Simulation summary

formula, space group, theory, result
Rh5Ge3, Pbam, DFT-r2SCAN, average volume of rhodium atoms by Bader partitioning 15.4 Å3; average volume of germanium atoms by Bader partitioning 12.1 Å3
Pd3ZnIn3, R-3m, DFT-r2SCAN, ε1 at 633 nm -7.4; dielectric loss factor ε″ at 633 nm wavelength 4.7
silver arsenide, Pm-3m, DFT-r2SCAN, reflection dip wavelength λ_dip 450 nm; R_min at the reflectivity dip 42 %
Tm4Ni2InGe4, C2/m, DFT-r2SCAN, Tm 5d electron count per atom (filled states) 2.2; occupied Tm 5d band centre relative to EF -2.73 eV; Ni 3d electron count per atom (filled states) 8.9; occupied Ni 3d band centre relative to EF -2.04 eV; In 5s electron count per atom (filled states) 1.0; occupied In 5s band centre relative to EF -6.24 eV
K3CaCe2O6, C2/m, r2SCAN+U, μ_0M_s 0.057 T; spin polarization at the Fermi level 100 %
TaNbGe, Pnma, DFT-r2SCAN, maximum ρλ over the transport axes 30.6 ×10⁻¹⁶ Ω m²
CaCm2H8, Immm, DFT-r2SCAN, atomic volume 10.2 A^3/atom
LaAcN2, R-3m, DFT-r2SCAN, La 5d electron count per atom (filled states) 1.5; mean energy of the filled lanthanum 5d states measured from the valence band edge -1.72 eV; La 4f electron count per atom (filled states) 0.2; mean energy of the filled lanthanum 4f states measured from the valence band edge -1.26 eV; Ac 6d electron count per atom (filled states) 1.4; mean energy of the filled actinium 6d states measured from the valence band edge -1.78 eV